First-principles data

| compound | system | theory | magnetization integrated over the atomic spheres of the H at 1.93 fs [Bohr magnetons] | magnetization integrated over the atomic spheres of the H at 4.21 fs [Bohr magnetons] | magnetization integrated over the atomic spheres of the H at 7.24 fs [Bohr magnetons] | magnetization integrated over the atomic spheres of the H at 11.22 fs [Bohr magnetons] | magnetization integrated over the atomic spheres of the H at 17.9 fs [Bohr magnetons] |
|---|---|---|---|---|---|---|---|
| hydrogen-terminated silicon (110) surface (one H per topmost atom) after uptake of 4.8 HF per square nanometer | recoil ejection of H from the surface, H coordinated to 1 Si of the surface and sitting 0.05 Å below the top atom, one run after a 4.338 eV kick straight out along the normal, lateral cell area 1.25 nm², 0 K | r²SCAN molecular dynamics | 0.00 | 0.00 | 0.27 | 0.33 | 0.37 |